| Formula | Space group | Case | Theory | Remark | Result |
|---|---|---|---|---|---|
| α-quartz SiO2 | P3221 | Cr on Si's site, charge -2, spin 2, about C2 symmetry, nucleus: Cr with 4 O at 1.97 to 1.98 Å, part of the defect and with the most spin | DD-PBE0 on HSE06 geometries | not checked against measurements | eQV_zz/h at the ⁵³Cr nucleus 10.6 MHz |
| alpha-alumina | R-3c | chromium on the aluminum site, charge 0, spin 3/2, about C3 symmetry, nucleus: Cr with 6 O at 1.94 to 1.99 Å, part of the defect and with the most spin | r²SCAN on HSE06 geometries | not checked against measurements | eQV_zz/h at the ⁵³Cr nucleus -1.17 MHz |
| bixbyite In2O3 | Ia-3 | Cr on In's site, charge +1, spin 1, on the In site with 6 O at a mean 2.19 Å, about C2 symmetry, nucleus: Cr with 6 O at 1.90 to 2.12 Å, part of the defect and with the most spin | DD-PBE0 on HSE06 geometries | not checked against measurements | eQV_zz/h at the ⁵³Cr nucleus 24.8 MHz |
| monoclinic hafnium oxide | - | chromium on the hafnium site, charge +2, spin 1, about C1 symmetry, nucleus: Cr with 6 O at 1.65 to 2.18 Å, part of the defect and with the most spin | HSE | not checked against measurements; a lower, rearranged state exists; the sign means little, as η is near 1 | eQV_zz/h at the ⁵³Cr nucleus 13.5 MHz; η_EFG 0.93 |
| InGaZnO₄ (IGZO) | P2/m | chromium on the gallium site, Ga and Zn ordered in rows, charge +1, spin 1, about Cs symmetry, nucleus: Cr with 5 O at 1.75 to 2.09 Å, part of the defect and with the most spin | HSE | not checked against measurements | eQV_zz/h at the ⁵³Cr nucleus 31.5 MHz; η_EFG 0.17 |
| diamond cubic silicon | Fd-3m | boron substitutional next to a chromium interstitial, charge +1, spin 2, about Cs symmetry, nucleus: Cr with 1 B at 2.23 Å and 9 Si at 2.47 to 2.82 Å, part of the defect and with the most spin | HSE | not checked against measurements | eQV_zz/h at the ⁵³Cr nucleus -24.1 MHz; η_EFG 0.20 |
| monoclinic gallium oxide | - | chromium on the gallium site, charge 0, spin 3/2, on the Ga site with 6 O at a mean 2.00 Å, about Cs symmetry, nucleus: Cr with 6 O at 1.96 to 2.04 Å, part of the defect and with the most spin | DD-PBE0 on HSE06 geometries | not checked against measurements; the sign means little, as η is near 1 | eQV_zz/h at the ⁵³Cr nucleus 4.54 MHz |
| wurtzite gallium nitride | - | chromium on the gallium site, charge 0, spin 3/2, about C1 symmetry, nucleus: Cr with 4 N at 1.95 to 1.99 Å, part of the defect and with the most spin | HSE | not checked against measurements | eQV_zz/h at the ⁵³Cr nucleus -28.4 MHz; η_EFG 0.89 |
| β-silicon nitride | P6₃/m | chromium on the silicon site, charge 0, spin 1, about Cs symmetry, nucleus: Cr with 4 N at 1.79 to 1.84 Å, part of the defect and with the most spin | DD-PBE0 on HSE06 geometries | not checked against measurements | eQV_zz/h at the ⁵³Cr nucleus 6.98 MHz |